DFT results

* rutile GeO<sub>2</sub> in P4<sub>2</sub>/mnm, Zn dopant on a Ge site, +1 charge state, S = 3/2, approximate C2h symmetry: PBEsol on HSE06 geometries (remark: another electronic state than HSE06's; not a gapped ground state in this method) sum of Ge atomic spin populations -0.06 electrons, sum of O atomic spin populations 2.86 electrons, sum of Zn atomic spin populations 0.20 electrons